Computed values

| Formula | Space group | Case | Functional | Remark | Result |
|---|---|---|---|---|---|
| otherwise clean Si(001)-2×1 | - | band of the Ge-H stretch of GeH bonded to three Si (one mode per cell) at the reacting site before the step Cl* + H* → HCl(g) (at neighbouring atoms of two dimers in one row (Ge-Cl and Ge-H)), 2.4 nm² cell | PBEsol | - | ω_harm 2038 cm^-1 |
| a-SiO2 with 4.1 surface OH sites per nm² | - | band of the antisymmetric C-H stretch of CH3 bonded to Si (4 modes per cell) at the reacting site after the step O-H* + O-SiMe2(NMe2)* → (O)2SiMe2* + HNMe2 (earlier: SiMe2(NMe2)2 binds at O-H and loses NMe2 as HNMe2), 1.5 nm² per periodic cell | rev-vdW-DF2 | such values missed their lab check in r2SCAN+rVV10; one small patch, and a learned potential made the glass; the product may have lower forms | intensity-weighted harmonic frequency ΣI_iω_i/ΣI_i 3029 cm^-1 |
| hexagonal GaN | - | hydrogen-germanium pair (H_i–Ge_Ga), charge 0, Cs symmetry, local vibrational mode: the 2nd highest of 3 | HSE06 at r2SCAN's lattice | - | harmonic vibrational wavenumber 1401 cm^-1 |
| cubic diamond (C) | - | carbon-carbon pair (C_i–C_i), charge +1, C2h symmetry, local vibrational mode: the highest of 5 found about its light atoms, shared by the defect's C and C | r2SCAN | the defect has a further local mode, which wasn't calculated | harmonic vibrational wavenumber 1975 cm^-1; harmonic LVM frequency ω of the doubly ¹³C-labeled defect (both ¹²C replaced) 1928 cm^-1 |
| monoclinic HfO2 | P21/c, No. 14 | silicon-carbon pair (Si_Hf–C_O), charge +2, at a 3-fold site of O, C1 symmetry, local vibrational mode: the 2nd highest of 2 | RPBE at r2SCAN's lattice | its lab check passed, but had no case like this; may lie within the host's longitudinal optical band | harmonic vibrational wavenumber 858 cm^-1 |
| gaseous RuHCl2 | - | name: dichlorohydridoruthenium | ωB97X-D3(BJ) | - | harmonic vibrational wavenumber (mode 1 of 6, in increasing order) 90 cm^-1; harmonic vibrational wavenumber (mode 2 of 6, in increasing order) 96 cm^-1; harmonic vibrational wavenumber (mode 3 of 6, in increasing order) 382 cm^-1; harmonic vibrational wavenumber (mode 4 of 6, in increasing order) 435 cm^-1; harmonic vibrational wavenumber (mode 5 of 6, in increasing order) 588 cm^-1; harmonic vibrational wavenumber (mode 6 of 6, in increasing order) 2236 cm^-1 |
| β-Si3N4(0001) with 6.0 NH2 and 6.0 NH per nm² | - | band of the Si-C stretch of CH3 bonded to Si (mixed with the rock of CH3 bonded to Si; bend of NH bonded to two Si; one mode per cell) at the reacting site after the step N-H* + SiMe3Cl → N-SiMe3* + HCl, 1.5 nm² cell | r2SCAN+rVV10 | such values missed their lab check in r2SCAN+rVV10; the product may have lower forms; less sure, as it couples to atoms that were held | ω_harm 704 cm^-1 |
| InGaZnO4 | P2/m, No. 10 | fluorine at an interstitial site, Ga and Zn ordered in rows, charge -1, Cs symmetry, local vibrational mode: the 3rd highest of 3, mostly of atoms other than the defect's F | r2SCAN | its lab check passed, but had no case like this; may lie within the host's longitudinal optical band | harmonic vibrational wavenumber 727 cm^-1 |
| 4H-SiC | - | nitrogen at an interstitial site, 4H polytype, charge -1, C1 symmetry, local vibrational mode: the 2nd highest of 2 | PBEsol at r2SCAN's lattice | may lie within the host's longitudinal optical band | harmonic vibrational wavenumber 972 cm^-1 |
| gaseous BOF2 | - | name: difluorooxoboron | ωB97X-D3(BJ) | - | harmonic vibrational wavenumber (mode 1 of 6, in increasing order) 379 cm^-1; harmonic vibrational wavenumber (mode 2 of 6, in increasing order) 457 cm^-1; harmonic vibrational wavenumber (mode 3 of 6, in increasing order) 664 cm^-1; harmonic vibrational wavenumber (mode 4 of 6, in increasing order) 880 cm^-1; harmonic vibrational wavenumber (mode 5 of 6, in increasing order) 1443 cm^-1; harmonic vibrational wavenumber (mode 6 of 6, in increasing order) 1446 cm^-1 |
| OH-terminated α-Al2O3(0001) with 15.3 bridging OH nm⁻² | - | band of the O-H stretch of weakly hydrogen-bonded OH bonded to two Al (mixed with the O-H stretch of hydrogen-bonded OH bonded to two Al; one mode per cell) at the reacting site after the step O-H* + SiMe3Cl → O-SiMe3* + HCl, 1.4 nm² per periodic cell | rev-vdW-DF2 | such values missed their lab check in r2SCAN+rVV10; the product may have lower forms | ω_harm 3712 cm^-1 |
| HfSiO4 | I41/amd, No. 141 | silicon-on-hafnium antisite, charge 0, Cs symmetry, local vibrational mode: the 2nd highest of 4, mostly of atoms other than the defect's Si, in a phonon gap | r2SCAN | its lab check passed, but had no case like this; the structure may be metastable in r2SCAN | harmonic vibrational wavenumber 816 cm^-1 |